Computed values

We ran HSE06 on r2SCAN geometries on a Zn atom (bonded to 4 O at 1.95 to 2.02 Å) in underdense amorphous InGaZnO₄ of density 4.75 g/cm³ (pristine structure from quench run 6) (remark: such values missed their lab check; a learned potential made the glass) and found that its ⁶⁷Zn NMR quadrupolar coupling parameter C_Q is -12.0 MHz.

We ran LAK on r2SCAN geometries on a Zn atom (bonded to 4 O; 2.75 Å from the defect) at interstitial H (charge -1; as H on metal; nearest metals Zn at 1.7 Å, Zn at 1.8 Å, Zn at 2.7 Å, Zn at 3.1 Å and Zn at 3.2 Å) in amorphous In-Ga-Zn-O (In:Ga:Zn = 5:1:6) (remark: such values missed their lab check; a learned potential made the glass; usually not the lowest form at this charge) and found that its ⁶⁷Zn NMR quadrupolar coupling parameter C_Q is 13.3 MHz.

When a Zn atom (bonded to 5 O; 2.44 Å from the defect) at interstitial H (charge +1; as a hydroxyl; nearest metals Zn at 2.4 Å, Zn at 2.4 Å, Zn at 2.4 Å, In at 2.5 Å and In at 2.7 Å) in indium zinc oxide (amorphous, 1 In per 3 Zn) is calculated with DFT (r2SCAN) (remark: such values missed their lab check; a learned potential made the glass), the ⁶⁷Zn NMR quadrupolar coupling parameter C_Q is 11.8 MHz and the ηQ is 0.70.